We ran DFT-HSE06 on TlIBr6 [P-1] and found that its calculated smallest direct gap is 2.693 eV. We ran DFT-HSE06 on Ag2KPCl6 [R3] ((0001)-plane biaxial strain: +1%) and found that its calculated smallest direct gap is 3.926 eV, its energy relative to the unstrained cell is 0.111 meV/atom and its mean in-plane stress, positive in tension is 0.081 GPa.